DFT results

| Formula | Symmetry | System | Method | Remark | Result |
|---|---|---|---|---|---|
| product complex of the gas-phase protolysis Ru(CH2CHCH2)2(cod) + HI → Ru(CH2CHCH2)(cod)I + CH3CHCH2 | - | singlet; cod: 1,5-cyclooctadiene | PW6B95-D3(BJ)//ωB97X-D3(BJ) | not checked against measurements | enthalpy relative to the separated reactants at 298 K -94.3 kJ/mol |
| bixbyite In2O3 | Ia-3, No. 206 | Ga on the In site next to N on the O site, charge +2, spin 1/2, on the In site with 6 O at a mean 2.19 Å, about C1 symmetry, nucleus: In with 5 O at 2.16 to 2.18 Å and 1 N at 2.54 Å, 2.54 Å from the atom with the most spin | DD-PBE0 on HSE06 geometries | the isotropic part lacks core polarization | ¹¹⁵In isotropic hyperfine constant -58.7 MHz; b(¹¹⁵In) (A∥ = a + 2b) -1.49 MHz |
| AlP | F-43m, No. 216 | (111) facet, 19.0 Å thick slab, stepped cut, 7.74 × 7.74 Å surface cell, γ = 60°, P atom 0.06 Å below the topmost atom on one of the two faces | DFT (r2SCAN) | may depend on the slab's thickness | Bader effective charge Q -2.13 e; minimum P-Al distance 2.398 Å |
| interstitial H at the Σ5 (310)[001] symmetric tilt grain boundary in diamond-cubic Si | - | defect charge 0, 1 atom per 0.94 nm² of GB plane | DFT-PBEsol | not checked against measurements | impurity segregation energy at the preferred site with respect to an interstitial position in bulk Si (negative = exothermic) -0.40 eV |
| H-decorated N dangling bond with two Si neighbours near the interface of Si3N4 on the polar surfaces of GaN | - | amorphous Si3N4 on GaN(0001) (Ga face), interface no. 1, 5.3 Å from the interface into the Si3N4 | DFT (r2SCAN) | one site in one model; a lower structure may be missing; not checked against measurements | H removal energy referenced to the free atom at EF = (Ec + Ev)/2 of GaN (positive if bound) 4.36 eV; BE w.r.t. free H atom (positive = bound, EF at GaN CB edge) 3.45 eV |
| amorphous Ga-Zn oxide (Ga:Zn = 5:1) | - | O atom (bonded to 3 Ga; 1.84 Å from the defect) at an O vacancy with two H 2.7 and 4.2 Å away (charge +2; as one H on metal and a hydroxyl; the missing O was bonded to 3 Ga; the metals nearest to the vacant site are Ga at 2.0 Å, Ga at 2.1 Å, Ga at 2.4 Å, Ga at 2.8 Å and Ga at 3.4 Å) | DFT (r2SCAN) | such values missed their lab check; a learned potential made the glass | ¹⁷O C_Q 4.71 MHz; asymmetry parameter η of the electric field gradient tensor 0.51 |
| intermediate in the aqueous oxidation of the Si-H bond of Si-H at a corner of a ten-atom cage cut from silicon and capped with H, as on a (111) face (a cluster model of silicon) by H2O2 with F⁻ | - | 3 further explicit waters, etchant at 1 mol/L, its parts already together, multistep oxidation; at this point: adduct | ωB97M-V/SMD//B3LYP-D4 | - | Wiberg index of the scissile Si–H bond to the leaving group 0.89; IAO charge on the central Si atom 0.42 e; leaving H atom charge (IAO) -0.15 e; bond order (Wiberg) of the new Si–O linkage 0.39 |
| Hf(NMe2)4 adsorbed on AlN(10-10), with one F on each top Al and one H on each top N | - | coverage 1.08 per nm², intact | r2SCAN+rVV10 | not checked against measurements | adsorption energy (negative if bound) -1.06 eV |